Calculated properties

HSE gives the (010) surface of Ge6SiC (Cm) (5.6 Å film) a D(E) averaged from about 0.2 eV below to about 0.2 eV above E_F of 0.182 states/eV per atom.
r²SCAN predicts that intermetallic Ir2Rh3(010) (P21/m) (7.6 Å thick layer) has a D(E) averaged from about 0.2 eV below to about 0.2 eV above E_F of 1.664 states/eV per atom.
rev-vdW-DF2 predicts that Hf4C3N(110) (P4/mmm) (11.4 Å thick layer) has a D(E) averaged from about 0.2 eV below to about 0.2 eV above E_F of 0.157 states/eV per atom.
GGA-PBEsol predicts that intermetallic Ag4Cu3(100) (I4mm) (5.6 Å thick layer) (remark: doubtful: the cells may differ in a second way, such as a distortion that only some of them made, so their differences needn't come from the stated change) has a D(E) averaged from about 0.2 eV below to about 0.2 eV above E_F of 0.308 states/eV per atom.
r2SCAN+D3(BJ) gives the (100) surface plane of vanadium carbide (V3C) (Pmmn) (8.3 Å thick layer) a D(E) averaged from about 0.2 eV below to about 0.2 eV above E_F of 0.675 states/eV per atom, a spin polarization near the Fermi level of -16.79 % and a highest spin magnetic moment among all atomic sites of 1.306 μ_B.
r²SCAN gives intermetallic Ca8Rh (Fm-3m) (remark: doubtful) a D(E) averaged from about 0.2 eV below to about 0.2 eV above E_F of 0.740 states/eV per atom.
GGA-PBEsol predicts that the (110) surface of VCr2Mn (F-43m) (6.0 Å film) (remark: doubtful) has a D(E) averaged from about 0.2 eV below to about 0.2 eV above E_F of 1.111 states/eV per atom, a spin polarization near the Fermi level of -6.85 % and a highest spin magnetic moment among all atomic sites of 1.351 μ_B.
r²SCAN predicts that intermetallic SrMg2AuGa(100) (I4mm) (4.4 Å thick layer) has a D(E) averaged from about 0.2 eV below to about 0.2 eV above E_F of 0.631 states/eV per atom.
HSE03 gives a (110) film of MgMnAu2 (about 9 Å thick) a D(E) averaged from about 0.2 eV below to about 0.2 eV above E_F of 0.376 states/eV per atom, a spin polarization near the Fermi level of -12.32 % and a highest spin magnetic moment among all atomic sites of 4.560 μ_B.
r²SCAN gives intermetallic Y3CuZn2(101) (P4/mmm) (9.9 Å thick layer) a D(E) averaged from about 0.2 eV below to about 0.2 eV above E_F of 0.879 states/eV per atom.
AM05 gives intermetallic Au2Sn3(10-11) (R-3c) (11.7 Å thick layer) a D(E) averaged from about 0.2 eV below to about 0.2 eV above E_F of 0.459 states/eV per atom.
r²SCAN predicts that a sheet of Pd5SnSe2 (I4/mmm) (1 layer) (remark: doubtful) has a D(E) averaged from about 0.2 eV below to about 0.2 eV above E_F of 0.455 states/eV per atom.
r²SCAN predicts that a (010) film of SrCaGa2 (about 8 Å thick (on the ordered crystal's own axes)) has a D(E) averaged from about 0.2 eV below to about 0.2 eV above E_F of 0.575 states/eV per atom.
r2SCAN+SOC gives intermetallic TiTa4W5(110) (P4/mmm) (6.8 Å thick layer) a D(E) averaged from about 0.2 eV below to about 0.2 eV above E_F of 0.979 states/eV per atom.
HSE predicts that intermetallic LaZr2Ga2 (I4/mmm) has a D(E) averaged from about 0.2 eV below to about 0.2 eV above E_F of 1.030 states/eV per atom.
r²SCAN predicts that intermetallic Au3Sn2Bi2(110) (C2/m) (8.1 Å thick layer) (remark: doubtful) has a D(E) averaged from about 0.2 eV below to about 0.2 eV above E_F of 0.393 states/eV per atom.
r2SCAN+SOC predicts that Mg3Ir2PtIn3 (P-62m) has a D(E) averaged from about 0.2 eV below to about 0.2 eV above E_F of 0.425 states/eV per atom.
r²SCAN gives the (101) surface of FeAu4 (I4/mmm) (8.4 Å film) a D(E) averaged from about 0.2 eV below to about 0.2 eV above E_F of 0.453 states/eV per atom, a spin polarization near the Fermi level of -32.25 % and a highest spin magnetic moment among all atomic sites of 3.321 μ_B.
GGA-PBEsol gives intermetallic LiTiFePt(110) (F-43m) (4.2 Å thick layer) (remark: doubtful) a D(E) averaged from about 0.2 eV below to about 0.2 eV above E_F of 0.999 states/eV per atom, a spin polarization near the Fermi level of -58.84 % and a highest spin magnetic moment among all atomic sites of 2.249 μ_B.
TASK predicts that the (11-20) surface of Ag3Al4 (R-3m) (4.4 Å film) (remark: doubtful: the cells may differ in a second way, such as a distortion that only some of them made, so their differences needn't come from the stated change) has a D(E) averaged from about 0.2 eV below to about 0.2 eV above E_F of 0.177 states/eV per atom.
r²SCAN predicts that a (001)-oriented slab of intermetallic Fe3Pt2 (thickness ≈ 9 Å, indexed as {100} in the underlying cubic cell, Mn substituted for the outermost Fe) has a D(E) averaged from about 0.2 eV below to about 0.2 eV above E_F of 0.590 states/eV per atom, a spin polarization near the Fermi level of -42.14 % and a highest spin magnetic moment among all atomic sites of 4.125 μ_B.
HSE gives intermetallic Fe3Al4(100) (I4/mmm) (4.5 Å thick layer) (remark: doubtful: the cells may be in different spin or electronic states, so their differences needn't come from the stated change) a D(E) averaged from about 0.2 eV below to about 0.2 eV above E_F of 0.307 states/eV per atom, a spin polarization near the Fermi level of -15.05 % and a highest spin magnetic moment among all atomic sites of 3.094 μ_B.
HISS gives the (010) surface of PdAgS4 (P2/c) (11.6 Å film) a D(E) averaged from about 0.2 eV below to about 0.2 eV above E_F of 0.481 states/eV per atom.
r2SCAN-L predicts that intermetallic PdAg3(10-11) (P63/mmc) (10.1 Å thick layer) has a D(E) averaged from about 0.2 eV below to about 0.2 eV above E_F of 0.252 states/eV per atom.
r²SCAN predicts that a (100) film of CaRuSn (about 9 Å thick (on the ordered crystal's own axes), with Cd for the outermost Ca) (remark: doubtful: a label or description may not fit the structure that was computed) has a D(E) averaged from about 0.2 eV below to about 0.2 eV above E_F of 0.498 states/eV per atom.
MVS predicts that the (100) surface plane of rhodium silver telluride (RhAgTe4) (P2/m) (10.2 Å thick layer) has a D(E) averaged from about 0.2 eV below to about 0.2 eV above E_F of 0.496 states/eV per atom.
GGA-PBEsol predicts that a (11-20) film of ScCu4P2 (about 8 Å thick (on the ordered crystal's own axes), with Co for the outermost Cu) has a D(E) averaged from about 0.2 eV below to about 0.2 eV above E_F of 0.842 states/eV per atom, a spin polarization near the Fermi level of -40.62 % and a highest spin magnetic moment among all atomic sites of 1.186 μ_B.
HSEsol predicts that intermetallic Y3CuGa2Al3(10-10) (P-62m) (6.0 Å thick layer) has a D(E) averaged from about 0.2 eV below to about 0.2 eV above E_F of 0.637 states/eV per atom.
BLYP gives the (101) surface of SrCu4Ga4 (I4/m) (7.9 Å film) a D(E) averaged from about 0.2 eV below to about 0.2 eV above E_F of 0.417 states/eV per atom.
HISS+SOC gives the (110) surface of TaNi2Al3 (P4/mmm) (6.1 Å film) a D(E) averaged from about 0.2 eV below to about 0.2 eV above E_F of 0.400 states/eV per atom.
GGA-PBEsol predicts that intermetallic Pd4Au3Sn(100) (I4/mmm) (8.4 Å thick layer) (remark: doubtful) has a D(E) averaged from about 0.2 eV below to about 0.2 eV above E_F of 0.373 states/eV per atom.
N12 gives Nb2Ti2CN3(110) (P4mm) (10.8 Å thick layer) a D(E) averaged from about 0.2 eV below to about 0.2 eV above E_F of 0.422 states/eV per atom.